Simulation summary

CsC8 in P6/mmm, r2SCAN structure by DFT-HSE06 → Sharvin conductance per unit area through the (0001) plane 0.0782 ×10¹⁵ S/m², Sharvin conductance per unit area through the (10-10) plane 0.397 ×10¹⁵ S/m², Sharvin conductance per unit area through the (11-20) plane 0.414 ×10¹⁵ S/m², Sharvin conductance per unit area through the (10-11) plane 0.329 ×10¹⁵ S/m²
the reaction Si2Cl6* → SiCl2SiCl3* + Cl* on Ni/Si-terminated NiSi(111) by r²SCAN+rVV10//rev-vdW-DF2 (remark: the same calculation in rev-vdW-DF2 missed its lab check) → forward barrier E_a,fwd, referenced to the adsorbed reactant 0.53 eV, saddle-point energy with respect to the gaseous reactant -0.05 eV
ordered Hf₀.₅Zr₀.₅O₂ in Pc, #7, O–O defect pair (Oᵢ–Oᵢ), polar orthorhombic phase, Hf and Zr in alternate (001) planes, charge +1, spin 1/2, about C1 symmetry, nucleus: O with 1 O at 1.32 Å, 1 Zr at 2.18 Å and 1 Hf at 2.19 Å, part of the defect and with the most spin by DFT-HSE06 (remark: this charge is never the stable one) → principal component of A(¹⁷O) with the smallest absolute value 45.3 MHz, ¹⁷O A-tensor eigenvalue of intermediate magnitude 47.9 MHz, ¹⁷O A-tensor eigenvalue of largest magnitude -236 MHz, core contribution to the ¹⁷O Fermi contact term 79.2 MHz
amorphous HfO2 with 6.7 OH per nm², surface Hf atom (bonded to 6 O and H; 3.3 Å below the adsorbate-free surface's top heavy atom) beside intact adsorbed SiH3(NiPr2), coverage 0.84 per nm² by PBEsol ΔSCF on r²SCAN+rVV10 geometries (remark: its lab check passed, but had no case like this; one small patch, and a learned potential made the glass; its calibration, in a metal, may not carry over; less sure for a transition metal in a compound) → Hf 4f7/2 binding energy (referenced to the vacuum level of the adsorbate-free surface, calibrated to one measured line) 20.36 eV
α-cristobalite SiO₂(101) with 4.9 Q³ silanols/nm², C atom (in C6H16HfN2; bonded to 3 H and C; one of 2 alike) of the adsorbed product of the step O-Hf(NEtMe)3* + H → O-Hf(NEtMe)2* + HNEtMe (earlier: Hf(NEtMe)4 binds at O-H and loses NEtMe as HNEtMe), coverage 0.61 per nm² by PBEsol ΔSCF on r²SCAN+rVV10 geometries (remark: its lab check passed, but had no case like this; the product may have lower forms) → C 1s binding energy (referenced to the vacuum level of the adsorbate-free surface, calibrated to one measured line) 290.12 eV
c-Si, Pt–C defect pair (Pt_Si–Cᵢ), charge +1, spin 1/2, about Cs symmetry, nucleus: Pt with 5 Si at 2.40 to 2.68 Å, part of the defect, 3.6 Å from the atom with the most spin by DD-PBE0 on HSE06 geometries → atomic spin population (Voronoi partitioning) 0.007 electrons
decomposition of chemisorbed or physisorbed CH₃C(CH₃)N to surface-bound CH₃C(CH₂)N and H on Al/Ni-terminated NiAl(110) by RPBE//rev-vdW-DF2 → forward barrier E_a,fwd, referenced to the adsorbed reactant 1.04 eV
a fault with a vector of about [0.58 -0.66 0.5], which began as the Rh-rich antiphase boundary on (2 1 0) with displacement vector 1/2[1 -1 1] in CsCl-type RhAl by DFT-r2SCAN (remark: it slid to another displacement vector as it relaxed) → radius of the largest sphere containing no nuclei 1.84 angstrom
first intermediate in the aqueous cleavage of the Si-N bond of Si(OSiH3)3-NHSiH3 (a cluster model of silicon oxynitride) by F⁻, 3 further explicit waters, etchant at 1 mol/L, associative path; at this point: adduct by ωB97M-V/SMD//B3LYP-D4 → Si–N(leaving group) Wiberg bond index 0.72, IAO atomic charge at the Si centre 1.81 e, charge of the departing N atom in the intrinsic atomic orbital basis -1.16 e
F_O defect at the (11-20) 180° domain wall in R3c LiNbO₃, the Y wall, charge +1, defect at (0.875, 0.25, 0.625) of the non-polar parent's rhombohedral cell, one defect per 82 Å² of wall by r²SCAN on r²SCAN+rVV10 geometries (remark: not checked against measurements; uncorrected for its images' field, which can attract the wall) → E_b (wall step through the defect, easier direction) 0.068 eV, harder-direction activation barrier for a domain-wall step across the defect 0.090 eV, highest overall energy barrier for domain-wall motion past the defect in the easier direction 0.274 eV, overall migration barrier of the domain wall past the defect in the harder direction 0.312 eV
exchange reaction ScCl₃(g) + AlH(CH₃)₂(g) → ScHCl₂(g) + Al(CH₃)₂Cl(g) by ωB97X-D3(BJ) → Sc–H internuclear separation for the new bond in the first-listed product 1.79 angstrom, Mayer bond order of the new Sc-H bond in the first product 0.96, Hirshfeld atomic charge of scandium in product 1 0.71 e, interatomic distance R(Al-Cl) of the newly created bond in the second product 2.11 angstrom, Mayer bond index for the Al-Cl bond formed in the second product 1.14, partial atomic charge of aluminum in the second product (Hirshfeld method) 0.58 e
amorphous InGaZnO4, In atom (neighbours O at 2.05, 2.11, 2.15, 2.15 and 2.26 Å; nearest metal Zn at 3.02 Å; 3.24 Å from the defect) at interstitial H (charge 0; as H on metal; nearest metals Zn at 1.7 Å, Zn at 1.8 Å, In at 2.4 Å, Zn at 2.5 Å and In at 3.2 Å) by LAK on r²SCAN geometries (remark: a learned potential made the glass; the isotropic part lacks core polarization; this form is never the stable one in HSE06) → isotropic hyperfine parameter a for In-115 -43.8 MHz, ¹¹⁵In hyperfine coupling tensor principal component (smallest in magnitude) -41.9 MHz, ¹¹⁵In hyperfine interaction along the principal axis of second-strongest coupling -42.8 MHz, principal ¹¹⁵In hyperfine coupling constant of greatest magnitude -46.7 MHz
(Sc, Ta)-codoped t-HfO₂ (P42/nmc) with dopants on 3.12% and 3.12% of cation sites, respectively, stress-free, one quasi-random Hf30ScTaO64 cell by DFT-r2SCAN (remark: the same calculation in r2SCAN+rVV10 missed its lab check; the tetragonal cell is distorted, and is tetragonal only on average; the cell is held, and may deform if free; linear only in small fields; functionals disagree widely) → mean static k value at fixed strain 34.7, ε_min^S (static, smallest principal value) 18.7, ε_2^S (static, ε_1^S ≤ ε_2^S ≤ ε_3^S, principal values) 34.2, maximum principal static dielectric constant, strain-clamped 51.3
3-layer stack of InSe in AbbA CaaC AccA stacking, sites lettered from the bottom, anions in capitals by optB86b-vdW (remark: not checked against measurements) → difference in mean electrostatic potential at the atomic sites (layer 2 minus layer 1, counted from the bottom) 25.2 mV, difference in mean electrostatic potential at the atomic sites (layer 3 minus layer 2, counted from the bottom) -18.9 mV
ScRhSi (scandium rhodium silicide) in Pnma, #62, r2SCAN structure, axes b < a < c by r²SCAN + Boltzmann transport with a constant mean free path (remark: not checked against measurements) → transverse orbital magnetoresistance Δρ/ρ at Bλ = 100 T nm (averaged over three axes) 0.47 %, transverse orbital magnetoresistance Δρ/ρ at Bλ = 1000 T nm (averaged over three axes) 22 %, ordinary (orbital) longitudinal magnetoresistance averaged over three axes at a field–mean-free-path product of 100 T nm 0.18 %, ordinary (orbital) longitudinal magnetoresistance averaged over three axes at a field–mean-free-path product of 1000 T nm 7.7 %
cyclo[C(CHC)CCCHCH] adsorbed on Al-terminated RuAl(100) by rev-vdW-DF2 → total net Bader charge summed over the adsorbate atoms -3.55 e, ΔΦ upon adsorption (1 adsorbate per 1.07 nm²) 0.25 eV, maximum harmonic vibrational wavenumber of the adsorbate 3094 cm^-1